DFT results

When thortveitite-type indium pyrosilicate is calculated with HSE06, the enthalpy of formation is -2.4 eV atom⁻¹. When Pd8Pt7SnF48 (space group R-3) is calculated with r2SCAN0, the computed energy gap is 4.6 eV. When a (011) slab of Lu₇Ru₂Te₂ (space group Imm2, no. 44) is calculated with r²SCAN, the E_surf is 0.8 J/m². We ran r²SCAN on interstitial Li in V2SiO7 (space group Pa-3) and found that its binding energy of an extra lithium atom to the host lattice is 1.82 eV, its insertion voltage for a single Li atom is 1.82 V, its effective volume of one added lithium atom is 3.5 Å³ and its M_tot(host cell + one Li atom) − M_tot(host cell) is 1 μ_B. We ran a fit to the RPA's screening (on r2SCAN's bands) on CuLaO₈W₂ (space group P-1, no. 2) and found that its inverse screening radius is 1.36 Å⁻¹. When Ga₂MgN₄Si (space group I-42m, no. 121) is calculated with r²SCAN, the shear modulus μ is 111 GPa and the tensile modulus is 280 GPa. We ran r²SCAN on Na₂O₃Re (space group C2/m, no. 12) and found that its K0 is 96 GPa. We ran r2SCAN+rVV10 on AlSiTe (space group R-3m) and found that its D_calc is 3.73 g/cm3, its energy relative to the most stable decomposition products is 0 meV per atom and its atomisation energy per atom is 3.98 eV atom⁻¹.